First-principles data

At the LAK on r2SCAN geometries level, GaAlAs2 (P-4m2) with O on 1.56% of the As sites (3.4×10²⁰ cm⁻³) (ordered alloy, periodic array of neutral dopants, at the undoped r2SCAN lattice, site symmetry mm2, no spin-orbit coupling) (remark: not checked against measurements; another form is close in energy, and other methods may prefer it) shows a theoretical mean energy of the lowest majority-spin impurity band in the gap (above the valence band edge) of 0.83 eV, a theoretical bottom of the lowest majority-spin impurity band in the gap (above the valence band edge) of 0.58 eV, a theoretical top of the lowest majority-spin impurity band in the gap (above the valence band edge) of 0.92 eV, a filling of the lowest majority-spin impurity band in the gap of 100 %, a share on O of the lowest majority-spin impurity band in the gap of 9 % and a share on O's neighbors of the lowest majority-spin impurity band in the gap of 43 %. At the DFT-r2SCAN level, thallium-doped diamond (Fd-3m, 1.56% of C sites substituted, 2.8×10²¹ cm⁻³) (periodic dopants in the neutral charge state, lattice vectors of the r2SCAN-relaxed undoped host, spin-orbit effects omitted) (remark: not checked against measurements; the valence band edge is ill-defined) shows a theoretical mean energy of the lowest majority-spin impurity band in the gap (above the valence band edge) of 0.41 eV, a theoretical bottom of the lowest majority-spin impurity band in the gap (above the valence band edge) of 0.17 eV, a theoretical top of the lowest majority-spin impurity band in the gap (above the valence band edge) of 1.20 eV, a filling of the lowest majority-spin impurity band in the gap of 100 %, a share on Tl of the lowest majority-spin impurity band in the gap of 27 % and a share on Tl's neighbors of the lowest majority-spin impurity band in the gap of 38 %. According to TASK on r2SCAN geometries, MgZnO2 (Pmc21) with Mo on 6.25% of the Zn sites (1.3×10²¹ cm⁻³) (ordered alloy, periodic array of neutral dopants, at the undoped r2SCAN lattice, site symmetry 1, no spin-orbit coupling) (remark: not checked against measurements; another form is close in energy, and other methods may prefer it) has a theoretical mean energy of the lowest majority-spin impurity band in the gap (above the valence band edge) of 2.05 eV, a theoretical bottom of the lowest majority-spin impurity band in the gap (above the valence band edge) of 2.05 eV, a theoretical top of the lowest majority-spin impurity band in the gap (above the valence band edge) of 2.05 eV, a filling of the lowest majority-spin impurity band in the gap of 100 %, a share on Mo of the lowest majority-spin impurity band in the gap of 80 % and a share on Mo's neighbors of the lowest majority-spin impurity band in the gap of 16 %. According to HSE06 on r2SCAN geometries, SiC (polytype 3C, space group F-43m, dopant In, C-site dopant occupancy 3.7%, concentration 1.8×10²¹ cm⁻³) (periodic dopants in the neutral charge state, lattice vectors of the r2SCAN-relaxed undoped host, spin-orbit effects omitted) (remark: not checked against measurements; dopant states pin the Fermi level, so the carrier count is an estimate) has a theoretical mean energy of the lowest majority-spin impurity band in the gap (above the valence band edge) of 0.85 eV, a theoretical bottom of the lowest majority-spin impurity band in the gap (above the valence band edge) of 0.61 eV, a theoretical top of the lowest majority-spin impurity band in the gap (above the valence band edge) of 2.20 eV and a filling of the lowest majority-spin impurity band in the gap of 100 %.